Simulation summary

- Y₂GeSiO₇ [Cm]: PBE avg. distance from Y to its 6 NNs 2.286 angstrom
- YInSc₃AlN₆ [Cm]: PBEsol avg. distance from Y to its 6 NNs 2.346 angstrom, avg. distance from In to its 6 NNs 2.316 angstrom
- Y₃GaAlN₅ [Cm]: PBEsol avg. distance from Y to its 6 NNs 2.374 angstrom
- CaYScTe₂Se₂ [P2/m]: PBEsol avg. distance from Y to its 6 NNs 2.912 angstrom, avg. distance from Sc to its 6 NNs 2.842 angstrom
- Sc6YGa3N10 [Amm2]: PBEsol avg. distance from Y to its 6 NNs 2.259 angstrom
- YInSc₂Al₂N₆ [C2]: PBE avg. distance from Y to its 6 NNs 2.331 angstrom, avg. distance from In to its 6 NNs 2.315 angstrom
- Y₂Sc₃AlN₆ [Cm]: PBEsol avg. distance from Y to its 6 NNs 2.362 angstrom
- La₂YSe₃ [Immm]: PBEsol avg. distance from Y to its 6 NNs 2.896 angstrom
- β-yttrium pyrosilicate [C2/m]: PBEsol avg. distance from Y to its 6 NNs 2.258 angstrom
- YInSi₂O₇ [C2]: PBEsol avg. distance from Y to its 6 NNs 2.261 angstrom, avg. distance from In to its 6 NNs 2.175 angstrom
- YScInN3 [Pmmm]: PBEsol avg. distance from Y to its 6 NNs 2.361 angstrom